DFT results

Ga₂CrTeO₈ (space group Cmmm, no. 65), +2.4% isotropic strain within the (001) plane by r2SCAN -> first-shell Ga bond distance (max.) 2.078 Å, strain component in the direction normal to (001) -1.304 %
CGeSi₃ (space group C2/m, no. 12) by MACE-MPA-0 (machine-learned potential) -> average volume per atom 16.5 Å^3/atom
AgNi₃Cu₃Al (space group R3m, no. 160) by rev-vdW-DF2 -> electronic density of states near the Fermi level (within about 0.2 eV) 0.548 states/eV per atom
NbSnPtSe6 (space group R3) by r²SCAN+rVV10 -> calculated density 6.637 g/cm³, mean nearest-neighbour (NN) spacing 2.542 Å, a 6.526 Å, c-axis length 17.92 Å, mean distance d_avg of the 3 nearest atoms from the Se site 2.633 Å
CuGaTeS (space group Cc, no. 9), -2% isotropic strain within the (001) plane by HSE06 -> average volume per atom 22.5 Å^3/atom
GaAlNBi (space group Pmn2₁, no. 31), (010) biaxial strain, ε∥ = +3.6%, ε⊥ = 0 by v2-sregTM -> electronic density of states near the Fermi level (within about 0.2 eV) 0.308 states/eV per atom
Tl₂Te (space group P3̄m1, no. 164), +1.5% isotropic strain within the (0001) plane by HLE16 -> calculated lowest direct bandgap 1.698 eV
KBiZr2O6 (space group R3) by HSE12s -> calculated lowest direct bandgap 5.165 eV